{"compound": "Cd2MgZn3O6", "space_group": "P1", "method": "DFT-r2SCAN", "cell volume per atom [A^3/atom]": 13.1}
{"compound": "tetragonal ZrAuLi", "space_group": "I4mm, No. 107", "method": "DFT-PBEsol", "cell volume per atom [A^3/atom]": 17.3}
{"compound": "tetragonal Na2BaSiTe4", "space_group": "I-42m, No. 121", "method": "DFT-r2SCAN", "cell volume per atom [A^3/atom]": 35.2}
{"compound": "HfZrAuCu", "space_group": "Cmm2", "method": "DFT-PBEsol", "remark": "doubtful: it relaxed to a cell whose proportions differ from the given one's by over 8%", "cell volume per atom [A^3/atom]": 17.9}
{"compound": "tetragonal Ru2InSn", "space_group": "P4/mmm, No. 123", "method": "BEEF-vdW", "cell volume per atom [A^3/atom]": 17.0}
{"compound": "BeCdZn3Se5", "space_group": "Imm2", "method": "DFT-r2SCAN", "cell volume per atom [A^3/atom]": 22.7}
{"compound": "triclinic BiSb3P4O4", "space_group": "P1, No. 1", "method": "rVV10", "cell volume per atom [A^3/atom]": 21.5}
{"compound": "rhombohedral MgGeN2", "space_group": "R-3m, No. 166", "system": "under biaxial strain of -1% in the (10-10) plane", "method": "DFT-PBEsol", "cell volume per atom [A^3/atom]": 9.3}